First-principles data

the study of adsorption in HSE06+D4 (starting from r2SCAN's structures) predicts that a (11-20)-oriented surface of Ca4RuO6 [R-3c, #167] (slab: large) has a hydrogen adsorption energy E_ads at the HSE06-D4 level of -0.77 eV.
the study of adsorption in HSE06+D4 (starting from r2SCAN's structures) gives the (102) surface of ZnGa2SnP4 [I-42m] (slab: large) a hydrogen adsorption energy E_ads at the HSE06-D4 level of -0.62 eV.